| Compound | System | Theory | Electronic DOS in a window of about ±0.2 eV centered on the Fermi energy [states/eV per atom] |
|---|---|---|---|
| Ag$_6$CaSr$_2$ | film with its surfaces parallel to the (10$\bar{1}$0) planes, about 7 Å thick ({11-20} on the underlying hexagonal axes), with Au for the outermost Ag | r²SCAN | 0.295 |